{"compound": "NaWN2", "space_group": "P63/mmc", "method": "r²SCAN", "modulus of rigidity [GPa]": 96, "elastic modulus [GPa]": 243}
{"compound": "ScTi2B2O", "space_group": "Cmmm", "method": "GGA-PBE", "modulus of rigidity [GPa]": 161.3, "elastic modulus [GPa]": 380}
{"compound": "VO(PO4) (oxovanadium(V) phosphate)", "space_group": "P4/nmm", "method": "r2SCAN+rVV10", "modulus of rigidity [GPa]": 49, "elastic modulus [GPa]": 121}
{"compound": "rock salt indium mononitride", "method": "r²SCAN", "modulus of rigidity [GPa]": 110, "elastic modulus [GPa]": 275}
{"compound": "cubic spinel cupric chromite", "method": "GGA-PBE", "modulus of rigidity [GPa]": 47, "elastic modulus [GPa]": 130}
{"compound": "LaB3C3", "space_group": "Pm-3n", "system": "no spin", "method": "GGA-PBE", "modulus of rigidity [GPa]": 210, "elastic modulus [GPa]": 491}
{"compound": "tetragonal strontium molybdate(VI)", "method": "r²SCAN", "modulus of rigidity [GPa]": 36, "elastic modulus [GPa]": 92, "experimental value": "shear modulus 33 GPa, Young's modulus 87 GPa"}
{"compound": "Mn2TiGa", "space_group": "Fm-3m", "method": "r²SCAN", "modulus of rigidity [GPa]": 56, "elastic modulus [GPa]": 138}
{"compound": "RhPd4Zn5", "space_group": "P4/mmm", "method": "r²SCAN", "modulus of rigidity [GPa]": 34, "elastic modulus [GPa]": 96}
{"compound": "Co5Al3O12", "space_group": "Pc", "method": "r2SCAN+U", "modulus of rigidity [GPa]": 169, "elastic modulus [GPa]": 418}
{"compound": "Sr2Ag2C12Se3", "space_group": "P1", "method": "r2SCAN+rVV10", "modulus of rigidity [GPa]": 54, "elastic modulus [GPa]": 135}
{"compound": "LaRh2As2", "space_group": "P4/nmm", "system": "no spin", "method": "r²SCAN", "modulus of rigidity [GPa]": 50, "elastic modulus [GPa]": 135}